MgZn2SeTe2 in P3m1, +1.2% uniaxial strain along [0001] by DFT (PBEsol) → strain energy 0.848 meV atom⁻¹, σ (uniaxial, tension positive) 0.866 GPa
Sn2CN4 in Aea2, -1.2% uniaxial strain along [001] by DFT (PBEsol) → strain energy 0.641 meV atom⁻¹, σ (uniaxial, tension positive) -0.894 GPa
InAlPAs in P3m1, trigonal, -4.5% uniaxial strain parallel to [1-100] by PET-OMat-S (machine-learned potential) → strain energy 14.44 meV atom⁻¹, σ (uniaxial, tension positive) -4.003 GPa
InGaAsP in P-4m2, tetragonal, -1.5% uniaxial strain parallel to [001] by r²SCAN-L → strain energy 2.005 meV atom⁻¹, σ (uniaxial, tension positive) -1.047 GPa
chalcopyrite ZnGeSb₂, biaxially strained by -3% in the (001) plane by r2SCAN meta-GGA → strain energy 14.77 meV atom⁻¹, average in-plane normal stress (+ tensile, − compressive) -2.884 GPa
RbLi₂SbBr₆ in R-3, rhombohedral, biaxially strained by +1.6% in the (0001) plane by DFT-LDA → strain energy 1.785 meV atom⁻¹, average in-plane normal stress (+ tensile, − compressive) 0.568 GPa
PbSi₅ in C2/m, monoclinic, biaxially strained by -1.2% in the (001) plane by DFT-LDA → strain energy 2.925 meV atom⁻¹, average in-plane normal stress (+ tensile, − compressive) -1.803 GPa
ordered Ge₀.₅Si₀.₅C in P-6m2, hexagonal, +0.5% uniaxial strain parallel to [11-20] by rev-vdW-DF2 → strain energy 0.466 meV atom⁻¹, σ (uniaxial, tension positive) 2.065 GPa
Ga₂NAs in P-4m2, tetragonal, strained +1.5% in shear between [110] and [001] by PET-OMat-S (machine-learned potential) → strain energy 0.778 meV atom⁻¹, shear component of the stress tensor 0.958 GPa
InSbSeTe₂ in C2/m, monoclinic, +2% uniaxial strain parallel to [010] by HSE06+D3(BJ) → strain energy 2.112 meV atom⁻¹, σ (uniaxial, tension positive) 1.204 GPa
Rb₂BiSbO₄ in C2, monoclinic, -1.5% uniaxial strain parallel to [100] by CHGNet 0.3.0+D3(BJ) (machine-learned potential) → strain energy 0.383 meV atom⁻¹, σ (uniaxial, tension positive) -0.415 GPa
Hg₂GeSiAs₄ in I-4, tetragonal, uniaxial strain ∥ [001]: +2%, transverse dimensions constant by r2SCAN meta-GGA → strain energy 2.639 meV atom⁻¹, σ (uniaxial, tension positive) 1.689 GPa